compound & symmetry & case & theory & remark & result \\
\hline
gas-phase reaction AlH2(NCO) → AlH + HNCO & - & - & CCSD(T)//PBE0-D3(BJ) & not checked against measurements & reaction enthalpy at 298 K 257.4 kJ/mol \\
SiH2(NCO)⁺ → NCO⁺ + SiH2 (gas phase) & - & - & ωB97M-V//ωB97X-D3(BJ) & not checked against measurements & dissociation energy at 0 K 8.09 eV \\
a-WO3 surface (4.1 OH nm⁻²) representing the native oxide of tungsten & - & tetrakis(dimethylamido)hafnium adsorbed on a full inhibitor layer of bis(dimethylamino)dimethylsilane (bound by SiMe2(NMe2)2 + 2 H* → SiC4H13N* + C2H7N; 2.0 per nm²), less one molecule per cell,, 1.46 nm² periodic slab model & r²SCAN+rVV10 & not checked against measurements; one patch of a glass that a learned potential made & molecular adsorption energy (negative if bound) -0.95 eV \\
interstitial N in a stack of amorphous SiO2 between W(110) electrodes with 1.8 more O per nm² & - & 1.3 Å from the electrode's outer plane at interface 1, 8.8×10¹³ per cm² & LAK & one site in one model; only its sign was checked against measurements & shift of the electron barrier (positive if the effective work function rises) 0.15 eV \\
gaseous GeH(NMe2) & - & name: (dimethylamido)hydridogermanium & B2GP-PLYP-D3(BJ)//ωB97X-D3(BJ) & not checked against measurements & vertical ionization energy 8.61 eV; adiabatic ionization energy 8.23 eV; adiabatic electron affinity 0.19 eV; anion vertical detachment energy 0.45 eV \\
Ga on Al's site near the interface of amorphous Al2O3 on amorphous InGaZn4O7 & - & 5.2 Å into the amorphous Al2O3 from interface 1, at a site bonded to 4 O, Fermi level at the VBM of amorphous InGaZn4O7, against α-Ga and fcc Al & HISS & one site in one model; a hybrid's energy for a metal is a doubtful reference; not checked against measurements & formation energy (charge 0) 3.06 eV \\
β-Si3N4 & P6_3/m & osmium dopant on a silicon site, total magnetic moment 1 μB for q = +1 and 0 μB for q = 0 & HISS + one-dimensional multiphonon theory with HSE06 coupling & from an extrapolated curve; such values missed their lab check badly, and real capture can be far faster & direct multiphonon capture cross-section at 300 K (hole capture at charge 0) 1e-21 cm² \\
a-In-Zn-O (cation ratio In:Zn = 2:1) & - & O atom (bonded to 1 In and 3 Zn; 3.47 Å from the defect) at interstitial H (charge -1; as a hydroxyl; nearest metals Zn at 2.2 Å, In at 2.6 Å, Zn at 2.9 Å, In at 3.1 Å and In at 3.1 Å) & LAK on r²SCAN geometries & such values missed their lab check; a learned potential made the glass; the structure isn't a minimum in HSE06; it may ionize in a larger cell; metals trap two of the electrons, and in HSE06 such forms are almost never as stable as charge +1; includes a lasting rearrangement of the glass & quadrupole coupling C_Q of ¹⁷O -1.02 MHz \\
h-BN-like bulk AlN (layers kept flat) with 16.7 cat.% La filling consecutive basal planes one at a time & - & Al40La8N48 cell at its equilibrium lattice parameters & DFT (LDA) & not checked against measurements & lattice constant a 3.452 Å; lattice constant c 4.440 Å \\
gas-phase electron-impact dissociative ionization e + NiHI → NiI⁺ + H + 2e & - & - & r²SCAN-D4//ωB97X-D3(BJ) & not checked against measurements; an electronic state is unsure; a ground state's spin is unsure & thermochemical threshold energy at 0 K 10.69 eV \\
a-SiO2/1L-MoS2 heterostructure & - & O atom (bonded to 2 Si at 1.62 to 1.63 Å with an angle of 124°; 6.4 Å into the amorphous SiO2 from the interface) in a stack & HSE06 on HSE06+D3(BJ) geometries & one small model of the interface & intrinsic-atomic-orbital (IAO) charge of O (ground state) -0.93 e \\
TaAl3 & I4/mmm & chemical (antisite) disorder, Strukturbericht D022, LRO S = 0.75 vs. 1 for complete order and 0 for random site occupancy, directional average without thermal displacements & LDA + Kubo-Greenwood on PBEsol geometries & not checked against measurements; the host has few or slow carriers, so it may be off severalfold; spin-orbit coupling, which is left out, would probably raise it & residual resistivity 211 μΩ cm \\